DFT results

r2SCAN+rVV10 run on amorphous TiO2 with 4.1 OH per nm², carrying the product of Mo(CO)6 → Mo(CO)5* + CO, reaction Mo(CO)5* + H2 → Mo(CO)4(H2)* + CO, 1.46 nm² cell (remark: not checked against measurements; one patch of a glass that a learned potential made; the ligand could probably leave far faster unaided) finished: transition-state energy relative to the adsorbed state = 1.18 eV, energy of the transition state with respect to the separated reactants = 1.10 eV
r2SCAN meta-GGA run on orthorhombic Ta3N5, Hf on the Ta site, 4c Wyckoff site, 6 N neighbors, mean distance 2.08 Å finished: Bader charge of the Hf atom in charge state +3 = 2.41 e, Bader charge of the Hf atom in charge state -1 = 2.49 e
B3LYP-D4/C-PCM run on the first intermediate in the aqueous cleavage of the Si-N bond of SiF2-NH in the ring SiF2NH(SiH2NH)2 (a cluster model of silicon nitride) by F⁻, 3 further explicit waters, etchant at 1 mol/L, associative path; at this point: adduct finished: Si(central)–N(leaving) bond length = 1.792 Å, d(Si–O) of the new bond = 1.672 Å, entering group–reaction centre–leaving group bond angle = 121 °
r2SCAN meta-GGA run on ZnO (P63mc) with Nb on 6.25% of the Zn sites (2.6×10²¹ cm⁻³), periodic array of neutral dopants, at the undoped r2SCAN lattice, no spin-orbit coupling (remark: the same calculation in HSE06 missed its lab check) finished: conduction-electron optical mass m_opt = 0.607 m_e, unscreened Drude plasma energy = 2.45 eV
PBEsol + defect scattering theory run on Al-La compound Al2La in #227, Al-site vacancy (remark: not checked against measurements) finished: specific residual resistivity (dilute limit) = 26.1 μΩ cm per at.%
HSE06-D3(BJ)//r2SCAN+rVV10 run on chlorine-terminated Si(001)-2×1 surface, in-plane strain −3.0% (positive = tensile), reaction SiH4(g) + Cl* → H* + SiH3Cl(g) (exchange with a surface group; the two bonds swap partners) at a surface Si atom, lateral cell area of 2.22 nm² (remark: not checked against measurements) finished: E_ads before reaction (negative = bound) = -0.15 eV, energy of reaction between isolated reactants and isolated products = 0.00 eV, energy change from separated reactants to products still adsorbed on the surface = 0.22 eV
r2SCAN on HSE06 geometries run on α-quartz SiO2 in P3221, interstitial Cu, charge 0, spin 1/2, about C2 symmetry, nucleus: Cu with 2 O at 2.15 to 2.16 Å and 1 Si at 2.33 Å, part of the defect and with the most spin (remark: not checked against measurements; this charge is never the stable one; the sign means little, as η is near 1) finished: e²Qq/h for ⁶³Cu = 17.8 MHz
r2SCAN+rVV10//rev-vdW-DF2 run on reaction Ru(tmm)(CO)3(g) + 5/2 HCHO(g) → Ru(s) + 2 C2H4(g) + 11/2 CO(g) + 3/2 H2(g), tmm: trimethylenemethane (remark: this method missed its lab check, putting depositions too far uphill) finished: electronic reaction energy ΔEr = 4.05 eV, Gibbs reaction energy at 200 °C, all gases at 1 bar each = -0.24 eV, Gibbs reaction energy at 300 °C, all gases at 1 bar each = -1.03 eV, Gibbs reaction energy at 400 °C, all gases at 1 bar each = -1.81 eV
HSE06 hybrid DFT run on interstitial H near the amorphous-SiO2-on-amorphous-InGaZnO4 interface (model 2), 4.0 Å inside a-SiO2 from interface 2, coordinated by 1 O (q = +1) or 1 Si (q = -1), EF = EV of a-InGaZnO4, H2 molecule reference (remark: one site in one model; not checked against measurements) finished: defect formation energy E_f for q = 0 = 2.31 eV, defect formation energy E_f for q = -1 = 4.84 eV
CCSD(T)//ωB97X-D3(BJ) run on gas-phase dissociative electron attachment e⁻ + AlCl2(NEtMe) → AlCl(NEtMe) + Cl⁻ (remark: not checked against measurements) finished: thermochemical threshold Eth(0 K) = 1.59 eV
r2SCAN+rVV10 run on (10-10) face of AlN whose topmost Al atoms each carry one NH2 and whose topmost N atoms each carry one H, band of the scissor of NH2 bonded to Al and Hf (one mode per cell) at the reacting site after the step N-H* + Hf(NMe2)4 → N-Hf(NMe2)3* + HNMe2, A_cell = 0.9 nm² (remark: noisy force constants; the product may have lower forms) finished: harmonic frequency ω = 1576 1/cm, harmonic wavenumber ν̃ of the deuterated analogue (D instead of H) = 1155 1/cm
r2SCAN on r2SCAN+rVV10 geometries run on (111) surface of TiN with a full oxygen overlayer where the next nitrogen layer would lie and hydrogen on every third oxygen atom, C atom (bonded to H and 2 C; one of 5 alike) of intact adsorbed benzaldehyde, coverage 1.08 × 10¹⁴ cm⁻² (remark: an idealized termination; a bond of the surface opens) finished: Bader atomic charge q(C) in the electronic ground state = -0.12 e, Bader charge on core-ionised C, counting the hole's positive charge = -1.25 e, increase in the adsorbate's Bader electron population with the core hole (an overestimate of the charge transfer) = 0.67, peak-to-peak variation of the initial-state carbon 1s shift among like atoms = 0.23 eV